Relaxed structures from a DFT study of CH2F2 adsorbed on Rh(100)

They can include metastable forms and reference structures, such as a clean host or a free molecule. Learned potentials proposed many of the starting structures, and made any amorphous part.

A slab (CF2H2Rh80), relaxed in rev-vdW-DF2 with the first 48 atoms held:
85
Lattice="10.7803 0 0 0 10.7803 0 0 0 25" pbc="T T F"
Rh 0 0 6
Rh 2.695 0 6
Rh 5.39 0 6
Rh 8.085 0 6
Rh 0 2.695 6
Rh 2.695 2.695 6
Rh 5.39 2.695 6
Rh 8.085 2.695 6
Rh 0 5.39 6
Rh 2.695 5.39 6
Rh 5.39 5.39 6
Rh 8.085 5.39 6
Rh 0 8.085 6
Rh 2.695 8.085 6
Rh 5.39 8.085 6
Rh 8.085 8.085 6
Rh 1.347 1.347 7.906
Rh 4.043 1.347 7.906
Rh 6.738 1.347 7.906
Rh 9.433 1.347 7.906
Rh 1.347 4.043 7.906
Rh 4.043 4.043 7.906
Rh 6.738 4.043 7.906
Rh 9.433 4.043 7.906
Rh 1.347 6.738 7.906
Rh 4.043 6.738 7.906
Rh 6.738 6.738 7.906
Rh 9.433 6.738 7.906
Rh 1.347 9.433 7.906
Rh 4.043 9.433 7.906
Rh 6.738 9.433 7.906
Rh 9.433 9.433 7.906
Rh 0 0 9.811
Rh 2.695 0 9.811
Rh 5.39 0 9.811
Rh 8.085 0 9.811
Rh 0 2.695 9.811
Rh 2.695 2.695 9.811
Rh 5.39 2.695 9.811
Rh 8.085 2.695 9.811
Rh 0 5.39 9.811
Rh 2.695 5.39 9.811
Rh 5.39 5.39 9.811
Rh 8.085 5.39 9.811
Rh 0 8.085 9.811
Rh 2.695 8.085 9.811
Rh 5.39 8.085 9.811
Rh 8.085 8.085 9.811
Rh 1.347 1.347 11.734
Rh 4.043 1.347 11.733
Rh 6.739 1.35 11.734
Rh 9.433 1.349 11.736
Rh 1.347 4.043 11.734
Rh 4.043 4.043 11.733
Rh 6.739 4.042 11.735
Rh 9.432 4.041 11.736
Rh 1.348 6.738 11.734
Rh 4.043 6.738 11.734
Rh 6.737 6.737 11.734
Rh 9.433 6.737 11.733
Rh 1.348 9.433 11.734
Rh 4.042 9.432 11.734
Rh 6.736 9.432 11.731
Rh 9.434 9.433 11.732
Rh 2.696 0 13.557
Rh 5.392 0 13.556
Rh 0.005 2.697 13.558
Rh 2.696 2.695 13.556
Rh 5.386 2.695 13.556
Rh 8.082 2.697 13.567
Rh 0 5.391 13.557
Rh 2.695 5.39 13.557
Rh 5.39 5.39 13.557
Rh 8.085 5.394 13.556
Rh -0.001 8.085 13.557
Rh 2.695 8.085 13.557
Rh 5.391 8.086 13.557
Rh 8.085 8.087 13.555
Rh -0.001 10.778 13.558
Rh 8.083 10.774 13.551
H 8.424 0.475 16.166
F 8.33 2.46 16.525
F 10.18 1.253 16.785
C 8.815 1.221 16.884
H 8.537 1.028 17.93

A slab (CF2H2Rh80), relaxed in rev-vdW-DF2 with the first 48 atoms held:
85
Lattice="10.7803 0 0 0 10.7803 0 0 0 25" pbc="T T F"
Rh 0 0 6
Rh 2.695 0 6
Rh 5.39 0 6
Rh 8.085 0 6
Rh 0 2.695 6
Rh 2.695 2.695 6
Rh 5.39 2.695 6
Rh 8.085 2.695 6
Rh 0 5.39 6
Rh 2.695 5.39 6
Rh 5.39 5.39 6
Rh 8.085 5.39 6
Rh 0 8.085 6
Rh 2.695 8.085 6
Rh 5.39 8.085 6
Rh 8.085 8.085 6
Rh 1.347 1.347 7.906
Rh 4.043 1.347 7.906
Rh 6.738 1.347 7.906
Rh 9.433 1.347 7.906
Rh 1.347 4.043 7.906
Rh 4.043 4.043 7.906
Rh 6.738 4.043 7.906
Rh 9.433 4.043 7.906
Rh 1.347 6.738 7.906
Rh 4.043 6.738 7.906
Rh 6.738 6.738 7.906
Rh 9.433 6.738 7.906
Rh 1.347 9.433 7.906
Rh 4.043 9.433 7.906
Rh 6.738 9.433 7.906
Rh 9.433 9.433 7.906
Rh 0 0 9.811
Rh 2.695 0 9.811
Rh 5.39 0 9.811
Rh 8.085 0 9.811
Rh 0 2.695 9.811
Rh 2.695 2.695 9.811
Rh 5.39 2.695 9.811
Rh 8.085 2.695 9.811
Rh 0 5.39 9.811
Rh 2.695 5.39 9.811
Rh 5.39 5.39 9.811
Rh 8.085 5.39 9.811
Rh 0 8.085 9.811
Rh 2.695 8.085 9.811
Rh 5.39 8.085 9.811
Rh 8.085 8.085 9.811
Rh 1.347 1.348 11.733
Rh 4.043 1.347 11.734
Rh 6.738 1.347 11.734
Rh 9.432 1.347 11.734
Rh 1.347 4.045 11.738
Rh 4.041 4.043 11.735
Rh 6.738 4.042 11.733
Rh 9.434 4.043 11.734
Rh 1.347 6.735 11.736
Rh 4.042 6.737 11.735
Rh 6.738 6.739 11.733
Rh 9.434 6.737 11.735
Rh 1.347 9.433 11.731
Rh 4.044 9.433 11.732
Rh 6.738 9.433 11.734
Rh 9.431 9.433 11.732
Rh 5.39 0 13.557
Rh 8.085 0 13.557
Rh 0 2.692 13.557
Rh 2.695 2.692 13.557
Rh 5.39 2.695 13.557
Rh 8.085 2.695 13.557
Rh 2.701 5.39 13.566
Rh 5.394 5.39 13.556
Rh 8.082 5.39 13.555
Rh 10.774 5.39 13.566
Rh 0.002 8.089 13.553
Rh 2.693 8.089 13.553
Rh 5.389 8.085 13.557
Rh 8.087 8.085 13.557
Rh 0 10.779 13.556
Rh 2.695 10.779 13.556
H 1.332 7.269 16.325
F 0.23 5.598 16.582
F 2.455 5.612 16.58
C 1.338 6.34 16.918
H 1.338 6.495 18.006

A slab (CF2H2Rh80), relaxed in rev-vdW-DF2 with the first 48 atoms held:
85
Lattice="10.7803 0 0 0 10.7803 0 0 0 25" pbc="T T F"
Rh 0 0 6
Rh 2.695 0 6
Rh 5.39 0 6
Rh 8.085 0 6
Rh 0 2.695 6
Rh 2.695 2.695 6
Rh 5.39 2.695 6
Rh 8.085 2.695 6
Rh 0 5.39 6
Rh 2.695 5.39 6
Rh 5.39 5.39 6
Rh 8.085 5.39 6
Rh 0 8.085 6
Rh 2.695 8.085 6
Rh 5.39 8.085 6
Rh 8.085 8.085 6
Rh 1.347 1.347 7.906
Rh 4.043 1.347 7.906
Rh 6.738 1.347 7.906
Rh 9.433 1.347 7.906
Rh 1.347 4.043 7.906
Rh 4.043 4.043 7.906
Rh 6.738 4.043 7.906
Rh 9.433 4.043 7.906
Rh 1.347 6.738 7.906
Rh 4.043 6.738 7.906
Rh 6.738 6.738 7.906
Rh 9.433 6.738 7.906
Rh 1.347 9.433 7.906
Rh 4.043 9.433 7.906
Rh 6.738 9.433 7.906
Rh 9.433 9.433 7.906
Rh 0 0 9.811
Rh 2.695 0 9.811
Rh 5.39 0 9.811
Rh 8.085 0 9.811
Rh 0 2.695 9.811
Rh 2.695 2.695 9.811
Rh 5.39 2.695 9.811
Rh 8.085 2.695 9.811
Rh 0 5.39 9.811
Rh 2.695 5.39 9.811
Rh 5.39 5.39 9.811
Rh 8.085 5.39 9.811
Rh 0 8.085 9.811
Rh 2.695 8.085 9.811
Rh 5.39 8.085 9.811
Rh 8.085 8.085 9.811
Rh 1.347 1.347 11.734
Rh 4.043 1.347 11.733
Rh 6.738 1.348 11.734
Rh 9.433 1.348 11.734
Rh 1.346 4.041 11.731
Rh 4.044 4.042 11.732
Rh 6.738 4.043 11.734
Rh 9.432 4.042 11.734
Rh 1.348 6.74 11.734
Rh 4.043 6.74 11.736
Rh 6.737 6.737 11.734
Rh 9.433 6.737 11.733
Rh 1.349 9.432 11.735
Rh 4.042 9.431 11.736
Rh 6.737 9.433 11.734
Rh 9.433 9.433 11.733
Rh 0 0 13.557
Rh 2.695 0.004 13.557
Rh 5.39 0.001 13.557
Rh 8.085 0 13.557
Rh 0 2.696 13.557
Rh 2.695 2.696 13.555
Rh 5.39 2.695 13.557
Rh 8.085 2.695 13.557
Rh 0.002 5.391 13.556
Rh 2.693 5.384 13.551
Rh 5.389 5.388 13.558
Rh 8.086 5.39 13.557
Rh 2.692 8.087 13.567
Rh 5.395 8.087 13.559
Rh 8.086 8.085 13.556
Rh 10.777 8.085 13.556
H 2.997 5.847 16.162
F 2.859 7.826 16.54
F 4.73 6.654 16.807
C 3.365 6.594 16.891
H 3.079 6.385 17.932

A slab (CF2H2Rh80), relaxed in rev-vdW-DF2 with the first 48 atoms held:
85
Lattice="10.7803 0 0 0 10.7803 0 0 0 25" pbc="T T F"
Rh 0 0 6
Rh 2.695 0 6
Rh 5.39 0 6
Rh 8.085 0 6
Rh 0 2.695 6
Rh 2.695 2.695 6
Rh 5.39 2.695 6
Rh 8.085 2.695 6
Rh 0 5.39 6
Rh 2.695 5.39 6
Rh 5.39 5.39 6
Rh 8.085 5.39 6
Rh 0 8.085 6
Rh 2.695 8.085 6
Rh 5.39 8.085 6
Rh 8.085 8.085 6
Rh 1.347 1.347 7.906
Rh 4.043 1.347 7.906
Rh 6.738 1.347 7.906
Rh 9.433 1.347 7.906
Rh 1.347 4.043 7.906
Rh 4.043 4.043 7.906
Rh 6.738 4.043 7.906
Rh 9.433 4.043 7.906
Rh 1.347 6.738 7.906
Rh 4.043 6.738 7.906
Rh 6.738 6.738 7.906
Rh 9.433 6.738 7.906
Rh 1.347 9.433 7.906
Rh 4.043 9.433 7.906
Rh 6.738 9.433 7.906
Rh 9.433 9.433 7.906
Rh 0 0 9.811
Rh 2.695 0 9.811
Rh 5.39 0 9.811
Rh 8.085 0 9.811
Rh 0 2.695 9.811
Rh 2.695 2.695 9.811
Rh 5.39 2.695 9.811
Rh 8.085 2.695 9.811
Rh 0 5.39 9.811
Rh 2.695 5.39 9.811
Rh 5.39 5.39 9.811
Rh 8.085 5.39 9.811
Rh 0 8.085 9.811
Rh 2.695 8.085 9.811
Rh 5.39 8.085 9.811
Rh 8.085 8.085 9.811
Rh 1.348 1.348 11.734
Rh 4.042 1.347 11.734
Rh 6.736 1.348 11.732
Rh 9.434 1.349 11.731
Rh 1.347 4.042 11.734
Rh 4.042 4.042 11.734
Rh 6.738 4.043 11.733
Rh 9.433 4.043 11.734
Rh 1.347 6.737 11.733
Rh 4.043 6.738 11.734
Rh 6.738 6.739 11.736
Rh 9.432 6.738 11.735
Rh 1.347 9.433 11.734
Rh 4.043 9.433 11.735
Rh 6.737 9.431 11.736
Rh 9.432 9.431 11.734
Rh 2.694 0 13.557
Rh 5.391 0.003 13.558
Rh 8.087 0.006 13.551
Rh 10.779 0 13.556
Rh -0.001 2.695 13.557
Rh 2.695 2.695 13.557
Rh 5.391 2.696 13.557
Rh 8.085 2.694 13.556
Rh 0 5.391 13.557
Rh 2.695 5.39 13.557
Rh 5.39 5.389 13.557
Rh 8.085 5.387 13.557
Rh 0.003 8.086 13.556
Rh 2.694 8.085 13.556
Rh 5.386 8.083 13.558
Rh 8.088 8.084 13.567
H 7.755 10.352 16.162
F 7.82 8.374 16.563
F 5.982 9.608 16.775
C 7.347 9.625 16.89
H 7.614 9.836 17.935

A slab (CF2H2Rh80), relaxed in rev-vdW-DF2 with the first 48 atoms held:
85
Lattice="10.7803 0 0 0 10.7803 0 0 0 25" pbc="T T F"
Rh 0 0 6
Rh 2.695 0 6
Rh 5.39 0 6
Rh 8.085 0 6
Rh 0 2.695 6
Rh 2.695 2.695 6
Rh 5.39 2.695 6
Rh 8.085 2.695 6
Rh 0 5.39 6
Rh 2.695 5.39 6
Rh 5.39 5.39 6
Rh 8.085 5.39 6
Rh 0 8.085 6
Rh 2.695 8.085 6
Rh 5.39 8.085 6
Rh 8.085 8.085 6
Rh 1.347 1.347 7.906
Rh 4.043 1.347 7.906
Rh 6.738 1.347 7.906
Rh 9.433 1.347 7.906
Rh 1.347 4.043 7.906
Rh 4.043 4.043 7.906
Rh 6.738 4.043 7.906
Rh 9.433 4.043 7.906
Rh 1.347 6.738 7.906
Rh 4.043 6.738 7.906
Rh 6.738 6.738 7.906
Rh 9.433 6.738 7.906
Rh 1.347 9.433 7.906
Rh 4.043 9.433 7.906
Rh 6.738 9.433 7.906
Rh 9.433 9.433 7.906
Rh 0 0 9.811
Rh 2.695 0 9.811
Rh 5.39 0 9.811
Rh 8.085 0 9.811
Rh 0 2.695 9.811
Rh 2.695 2.695 9.811
Rh 5.39 2.695 9.811
Rh 8.085 2.695 9.811
Rh 0 5.39 9.811
Rh 2.695 5.39 9.811
Rh 5.39 5.39 9.811
Rh 8.085 5.39 9.811
Rh 0 8.085 9.811
Rh 2.695 8.085 9.811
Rh 5.39 8.085 9.811
Rh 8.085 8.085 9.811
Rh 1.348 1.346 11.734
Rh 4.042 1.347 11.735
Rh 6.739 1.349 11.732
Rh 9.433 1.348 11.734
Rh 1.347 4.043 11.733
Rh 4.044 4.043 11.733
Rh 6.738 4.043 11.734
Rh 9.432 4.043 11.734
Rh 1.348 6.739 11.735
Rh 4.042 6.739 11.735
Rh 6.739 6.736 11.732
Rh 9.433 6.737 11.734
Rh 1.35 9.433 11.738
Rh 4.04 9.433 11.736
Rh 6.738 9.433 11.731
Rh 9.434 9.433 11.733
Rh 2.695 0.006 13.566
Rh 8.084 0 13.556
Rh 10.777 0 13.557
Rh 0 2.695 13.557
Rh 2.695 2.699 13.555
Rh 5.39 2.694 13.557
Rh 8.085 2.695 13.557
Rh 0 5.39 13.557
Rh 2.695 5.387 13.555
Rh 5.39 5.392 13.557
Rh 8.085 5.39 13.557
Rh 2.695 8.079 13.566
Rh 5.394 8.087 13.552
Rh 8.084 8.085 13.556
Rh 10.777 8.085 13.557
Rh 5.394 10.778 13.552
H 4.619 9.441 16.297
F 2.963 8.324 16.583
F 2.956 10.548 16.58
C 3.7 9.439 16.907
H 3.873 9.441 17.992
